Computed values

Cu$_{4}$InLa$_{2}$Sn$_{3}$ in P-4m2 | r2SCAN | field gradient Vzz (La) 5.20 ×10²¹ V/m² | field gradient's asymmetry (La) 0.44 | quadrupole coupling size (La) 25.9 MHz | highest NQR line (La) 5.44 MHz | field gradient Vzz (In) -13.0 ×10²¹ V/m² | field gradient's asymmetry (In) 0.00
Cu$_{4}$Rh$_{3}$Zr$_{2}$ in C2/m | r2SCAN | field gradient Vzz (Zr) 2.81 ×10²¹ V/m² | field gradient's asymmetry (Zr) 0.91 | quadrupole coupling size (Zr) 12.0 MHz | highest NQR line (Zr) 3.21 MHz
As$_{2}$GeNi$_{8}$ in C2/m | r2SCAN | field gradient Vzz (Ge) -6.38 ×10²¹ V/m² | field gradient's asymmetry (Ge) 0.48 | quadrupole coupling size (Ge) 30.3 MHz | highest NQR line (Ge) 4.95 MHz | field gradient Vzz (As) -3.45 ×10²¹ V/m² | field gradient's asymmetry (As) 0.84
Rb2SrCd2O4 in C2/m | r2SCAN | field gradient Vzz (Rb) 7.31 ×10²¹ V/m² | field gradient's asymmetry (Rb) 0.90 | quadrupole coupling size (Rb) 23.6 MHz | highest NQR line (Rb) 13.3 MHz | field gradient Vzz (Sr) 6.26 ×10²¹ V/m² | field gradient's asymmetry (Sr) 0.29